With r2SCAN+rVV10, we obtain for the reaction [C4H9S]* + TaCl5 → Cl* + [C4H9S]TaCl4* at a full inhibitor layer of butanethiol (bound by BuSH → C4H9S* + ½ H2; 5.9 per nm²), less one molecule per cell, on bare Mo(110) surface (1.54 nm² surface unit cell) a length of the reacting Ta–S bond in the transition-state structure of 2.47 Å, a length of the reacting Ta–Cl bond in the transition-state structure of 2.91 Å, a length of the reacting Cl–Mo bond in the transition-state structure of 3.41 Å and a length of the reacting S–Mo bond in the transition-state structure of 3.71 Å.